{"formula": "LuYV2O8", "sg": "No. 119", "xc": "r2SCAN meta-GGA", "volume [Å³ per atom]": 13.0}
{"formula": "V4OF11", "sg": "No. 5", "xc": "HSE06 hybrid DFT", "theoretical band gap [eV]": 2.03}